Simulation summary

Mo-doped polar orthorhombic (Pca2_1) HfO₂ with Mo on 12.5% of the cation sites and compensating vacancies on 6.25% of the cation sites, stress-free, one Hf₂₆Mo₄O₆₄ SQS, homogeneous ferroelectric reversal, oxygen shifting across the cation planes via the Pbcm phase / DFT-PBEsol (remark: not checked against measurements) / switching barrier 129.3 meV per formula unit / energy of the reversed state relative to the start, with the dopants left in place -0.1 meV per formula unit / spontaneous polarization (half the charge switched along c) 79.2 μC/cm²
gas-phase protonolysis TS for NbF₅ + (CH₃)₃CNH₂ → Nb((CH₃)₃CNH)F₄ + HF, on the S = 0 spin surface / ωB97X-D3(BJ) / H-F distance (forming bond) 0.94 Å / H-F Mayer bond order (forming bond) 0.90
the reaction cyclo[CCHCHCHCH]* + O* → cyclo[CCCHCHCH]* + OH* on Rh(211) / harmonic transition-state theory on r²SCAN+rVV10//rev-vdW-DF2 (remark: the same calculation in rev-vdW-DF2 missed its lab check on barriers; the slab's lower magnetic state isn't used) / log10 of the forward rate constant in s⁻¹ (200 °C, per site at unit coverages) -2.0 / log10 of the forward rate constant in s⁻¹ (300 °C, per site at unit coverages) 0.6 / log10 of the forward rate constant in s⁻¹ (400 °C, per site at unit coverages) 2.5 / log10 of the backward rate constant in s⁻¹ (300 °C, per site at unit coverages) 1.7
free pair of neutral beryllium atoms, lowest electronic state found, relative to the separated-atom limit / scalar-relativistic CCSD(T) (remark: not checked against measurements) / interaction energy (0.6 Å apart) 43.28 eV / interaction energy (0.7 Å apart) 29.74 eV / interaction energy (0.8 Å apart) 21.75 eV / interaction energy (0.9 Å apart) 16.41 eV / interaction energy (1 Å apart) 12.45 eV / interaction energy (1.1 Å apart) 9.359 eV
amorphous Al₂O₃ with 7.2 OH/nm², reaction O-H* + AlMe3 → O-AlMe2* + CH4 (AlMe3 = trimethylaluminium) at a full inhibitor layer of acetic acid (bound by AcOH + OH* → C2H3O2* + H2O; 5.4 per nm²), 1.11 nm² supercell, gas pressure 10 Pa / transition-state theory on r²SCAN+rVV10 (remark: not checked against measurements; from a constrained structure, not a true saddle; one patch of a glass that a learned potential made; the reference layer relaxed to a lower form; the slab has a lower form; with estimated vibrations) / log10 of the net rate per site in s⁻¹, ignoring competing reactions (150 °C) -2.4 / log10 of the net rate per site in s⁻¹, ignoring competing reactions (250 °C) -1.4 / log10 of the net rate per site in s⁻¹, ignoring competing reactions (350 °C) -1.4
reaction H2* + F* → HF* + H* on Si-terminated hexagonal MoSi2(10-11) / RPBE//rev-vdW-DF2 (remark: DFT didn't follow the whole path) / activation barrier from the separately adsorbed reactants 1.54 eV
polar Pca2₁ phase of HfO₂ with 6.25 cat.% Ce, biaxially strained (-1%) (111) film, single Hf₃₀Ce₂O₆₄ SQS, coherent polarization reversal, O-crossing path through Pbcm (cation planes traversed) / HSE06 on r²SCAN+rVV10 geometries / theoretical band gap (at the transition state) 3.97 eV
Cu/W(110) (single adatom), without surface reaction / r²SCAN+rVV10 (remark: this method missed its lab check) / binding energy against the free atom (positive if bound) 3.93 eV
amorphous In-Ga-Zn-O (In:Ga:Zn = 1:2:1), Zn atom (bonded to 4 O; 2.92 Å from the defect) at interstitial H (charge +1; as a hydroxyl; nearest metals Ga at 2.4 Å, Ga at 2.4 Å, Zn at 2.4 Å, Ga at 2.7 Å and Zn at 2.9 Å) / LAK on r²SCAN geometries (remark: such values missed their lab check; a learned potential made the glass) / quadrupole coupling C_Q of ⁶⁷Zn -21.3 MHz
one Se atom on free-standing monolayer h-BN with a divacancy / transition-state theory on RPBE-D3(0) on r²SCAN+rVV10 geometries (remark: not checked against measurements; bonds of the sheet break open; only between two bound sites, not for getting free; leaving the opening costs more; rough, by a factor of ten or more; no tunnelling) / log10 of the rate of crossing the barrier through the sheet in s⁻¹ (from where it lands, 25 °C) 4.3 / log10 of the rate of crossing the barrier through the sheet in s⁻¹ (from where it lands, 400 °C) 8.9
otherwise H-covered Si(110), reaction AsH2C(CH3)3(g) → AsHC(CH3)3* + H* (dissociative adsorption) at two bonded surface atoms (bare Si and bare Si), 1.25 nm² cell / transition-state theory on HSE06-D3(BJ)//r²SCAN+rVV10 with a ωB97M-V cluster correction (remark: r2SCAN+rVV10 missed its lab check on barriers) / log10 of the rate constant of crossing the barrier in s⁻¹ (from the adsorbed state, 400 °C) 7.1 / log10 of the rate constant of crossing the barrier in s⁻¹ (from the adsorbed state, 600 °C) 8.5 / log10 of the rate constant of crossing the barrier in s⁻¹ (from the adsorbed state, 800 °C) 9.4 / log10 of the rate constant of crossing the barrier in s⁻¹ (from the adsorbed state, 1000 °C) 10.0
amorphous hydrogenated silicon carbonitride (a-SiCN:H) containing 39 at.% hydrogen (Si₃₆N₂₂C₂₈H₅₄ model), reaction Si-C + HBr → Si-Br + H-C of one molecule with one Si-C bond, attack on Si bonded to 2 N and 2 C, cleaving one 1.92 Å bond to C that carries 1 H and 3 Si, at 93°, 102° and 146° to that bond, site chosen for low TS energy / r²SCAN on r²SCAN+rVV10 geometries (remark: barely checked against measurements; the glass is a bond-switching model; probably about 0.2 eV too low, to judge by coupled cluster on molecules; the highest of 2 saddles) / transition-state energy (relative to the free gas and the empty glass) 0.09 eV / activation barrier (from the molecule's lowest state beside the bond) 0.34 eV
the gas-phase reaction BH2OCH(CH2N(CH3)2)(CH3) → BH2OCHCH2N(CH3)2 + CH3 / optB88-vdW//PBE0-D3(BJ) (remark: not checked against measurements) / reaction enthalpy at 298 K 326.3 kJ/mol
gaseous Rh(EtCp)(C2H4)2, name: (ethylcyclopentadienyl)bis(ethylene)rhodium / r²SCAN-D4//ωB97X-D3(BJ) (remark: not checked against measurements) / vertical ionization energy 7.09 eV / adiabatic ionization energy 6.67 eV
interstitial K in amorphous Zr₂Al₂O₇, charge state +1, averaged over cells / DFT-r2SCAN (remark: a learned potential made the glass) / Bader charge of K (at the transition state of migration) 0.74 e / net spin moment (at the transition state of migration) 0 μB / distance from K to its nearest atom (at the transition state of migration) 2.24 Å / strain energy of the glass (at the transition state of migration) 2.52 eV
Ag₂BiO₃ (silver bismuth oxide) (Pnna, #52), structure optimized with r2SCAN, axes chosen so that c > b > a / r²SCAN + Boltzmann transport with a constant relaxation time (remark: this method missed its lab check on Hall coefficients for a constant mean free path; its Fermi surface is small, so slight doping could change this greatly; so anisotropic that a polycrystal's value can lie far from the mean) / ordinary weak-field Hall coefficient at 295 K (negative if electron-like) (field along a) -394 ×10⁻¹⁰ m³/C / ordinary weak-field Hall coefficient at 295 K (negative if electron-like) (field along b) -243 ×10⁻¹⁰ m³/C / ordinary weak-field Hall coefficient at 295 K (negative if electron-like) (field along c) 157 ×10⁻¹⁰ m³/C / ordinary weak-field Hall coefficient at 295 K (negative if electron-like) (averaged over directions) -160 ×10⁻¹⁰ m³/C
F at the Σ3 STGB (boundary plane (111), tilt axis [11̄0]) in bcc Mo, interstitial occupancy, solute areal density of 2.91×10¹⁴ cm⁻² / DFT-r2SCAN / shortest F-Mo distance 2.22 Å / Bader charge of the F solute -0.82 e / expansion normal to the boundary, relative to the clean one 0.21 Å
gas-phase dissociative electron attachment e⁻ + SiCl2(NMe2)2 → SiCl2(NMe2)⁻ + NMe2 / ωB97M-V//ωB97X-D3(BJ) (remark: not checked against measurements) / thermochemical threshold energy at 0 K 1.85 eV
orthorhombic (Pca2_1) Hf₀.₅Zr₀.₅O₂(001) ferroelectric capacitor with Mo(110) electrodes at zero bias, 8 cation planes thick, ordered alloy, bcc Mo strained to fit the film, abrupt single-domain model, polarization counted from cubic fluorite, with Nb in place of all the outermost cations and 1/2 O added for each outermost cation at its top interface, polarized away from the top interface / r²SCAN+rVV10 (remark: not checked against measurements) / out-of-plane zero-field polarization of the structure in the film's middle (counted from cubic fluorite) 48.6 μC/cm² / electric displacement field in the film's middle 47.0 μC/cm² / out-of-plane strain in the film's middle (relative to the bulk at the same in-plane lattice) 0.1 % / mean out-of-plane polar cation-anion offset in the bulk 0.29 Å
gaseous TaCl3I, name: trichloroiodotantalum / B2GP-PLYP-D3(BJ)//ωB97X-D3(BJ) (remark: not checked against measurements; probably a little low, as the bonds to iodine come out too short) / vertical electron affinity 1.61 eV / anion vertical detachment energy 2.18 eV
InGaZnO₄ (amorphous, quench rate = 270 K/ps), O atom (bonded to 2 In, 1 Ga and 1 Zn; 3.44 Å from the defect) at interstitial H (charge -1; as a hydroxyl; nearest metals Ga at 2.4 Å, In at 2.6 Å, In at 2.6 Å, Zn at 3.0 Å and Ga at 3.2 Å) / DFT-r2SCAN (remark: such values missed their lab check; a learned potential made the glass; it may ionize in a larger cell; metals trap two of the electrons, and in HSE06 such forms are almost never as stable as charge +1; includes a lasting rearrangement of the glass) / quadrupole coupling C_Q of ¹⁷O 3.06 MHz / field-gradient asymmetry η 0.88
MgSiO₃ in non-crystalline form, reaction Si-O + H2O → Si-OH + H-O of one molecule with one Si-O bond, one scissile bond (1.55 Å, chosen for a low TS), attacked Si center bound to 4 O, leaving-group O to 1 Si and 1 Mg at 151° to the scissile bond / PBE0-D3(BJ) on r²SCAN+rVV10 geometries (remark: a learned potential made the glass) / theoretical gap of the cell at Γ (before the molecule comes) 6.18 eV / theoretical gap of the cell at Γ (with the molecule beside it, before it reacts) 6.15 eV
gaseous In(dmae), dmae: 2-dimethylaminoethoxo / ωB97M-V//PBE0-D3(BJ) / ground-state spin multiplicity 1
hydroxylated α-cristobalite SiO₂(101) (single silanols, 4.9 OH/nm²), Mo atom (in C6H16MoN3; bonded to 3 N, and to O of the surface) of the adsorbed product of the step O-Mo(NtBu)2(NMe2)* → O-Mo(NtBu)(NMe2)(NH)* + Me2C=CH2 (earlier: Mo(NtBu)2(NMe2)2 binds at O-H and loses NMe2 as HNMe2), 0.61 nm⁻² coverage / r²SCAN+rVV10 (remark: the product may have lower forms) / shortest bond length Mo-N 1.73 Å / longest bond length Mo-N 1.93 Å / bond length Mo-O (to the surface) 1.91 Å / height above the adsorbate-free surface's top heavy atom 1.5 Å
clean Ir(111), C atom (bonded to O and W, and to Ir of the surface; one of 2 alike) of intact adsorbed W(CO)6, 0.98 nm⁻² coverage / r²SCAN on r²SCAN+rVV10 geometries (remark: at best metastable, as a reacted form is lower) / Bader charge of C (ground state) 0.57 e / Bader charge of C (with the core hole, counting its charge) -0.12 e / adsorbate's gain of Bader electrons with the core hole (which overstates the charge transfer) 1.08
monoclinic hafnium dioxide, pair made of an interstitial hydrogen atom and an interstitial fluorine atom (Hᵢ–Fᵢ), charge +1, spin 1/2, about C1 symmetry, nucleus: Hf with 7 O at 2.04 to 2.24 Å, 4.25 Å from the atom with the most spin / DFT-HSE06 (remark: the isotropic part lacks core polarization) / isotropic ¹⁷⁷Hf hyperfine coupling a 10.9 MHz / axial ¹⁷⁷Hf hyperfine coupling b (A∥ = a + 2b) 2.61 MHz
the reaction HCN* → CH* + N* on Al/Ir-terminated IrAl(110) / harmonic transition-state theory on RPBE//rev-vdW-DF2 / log10 of the forward rate constant in s⁻¹ (200 °C) -1.8 / log10 of the forward rate constant in s⁻¹ (300 °C) 0.7 / log10 of the forward rate constant in s⁻¹ (400 °C) 2.5 / log10 of the backward rate constant in s⁻¹ (300 °C, per site at unit coverages) 4.1 / log10 of the reaction probability per collision from the gas (300 °C) -12.0
F-terminated β-Ga₂O₃(010) (11.6 F/nm²), reaction Ga(CH3COO)* + 2 F* → Ga vacancy + GaF2(CH3COO)(g) at a top Ga atom (originally bonded to 3 F and 2 O), 1.37 nm² surface cell / r²SCAN+rVV10 (remark: not checked against measurements; the surface is metastable, as it has a lower form) / desorption energy of the etch product 5.56 eV
pseudomorphic Zn on Au(111) / r²SCAN+rVV10 / biaxial misfit strain (positive if stretched) (against its own hcp (0001)) 11.8 % / biaxial misfit strain (positive if stretched) (against fcc (111) at the same volume per atom) 6.6 %
Ti impurity at the (213̄1) twin boundary of hcp Ru, substitutional at a Ru site 2.2 Å from the GB plane, one solute per 0.93 nm² / DFT-r2SCAN (remark: this method missed its lab check) / segregation energy from a substitutional site in bulk Ru (negative if bound) -0.42 eV
a-In-Zn-O (cation ratio In:Zn = 1:3), hydroxyl's O at interstitial H (charge +1) / r²SCAN with a full core hole (remark: such values missed their lab check; a learned potential made the glass; some sites include a lasting rearrangement of the glass) / centroid of the O K-edge absorption (over 528 to 548 eV, with 1 eV broadening, calibrated to ZnO's measured peak, mean over 15 sites) 539.40 eV / centroid of the O K-edge absorption (over 528 to 548 eV, with 1 eV broadening, calibrated to ZnO's measured peak, lowest of 15 sites) 538.80 eV / centroid of the O K-edge absorption (over 528 to 548 eV, with 1 eV broadening, calibrated to ZnO's measured peak, highest of 15 sites) 540.07 eV / scatter (1σ) of the centroid of the O K-edge absorption (over 15 sites) 0.27 eV / centroid of the O K-edge absorption (over 528 to 548 eV, with 1 eV broadening, calibrated to ZnO's measured peak, mean over the 3 sites where it's bonded to 1 In and 2 Zn) 539.13 eV / centroid of the O K-edge absorption (over 528 to 548 eV, with 1 eV broadening, calibrated to ZnO's measured peak, mean over the 9 sites where it's bonded to 3 Zn) 539.51 eV
a free-standing (001) film of 6 cation layers cut from antipolar orthorhombic (Pbca) ZrO2, indexed on a 10.1 × 5.3 × 5.1 Å cell, bare / r²SCAN+rVV10 (remark: not checked against measurements) / effective coordination number in cation layer 1 (counted from the surface, mean of both faces) 4.9 / effective coordination number in cation layer 2 (counted from the surface, mean of both faces) 6.7 / effective coordination number in cation layer 3 (counted from the surface, mean of both faces) 6.8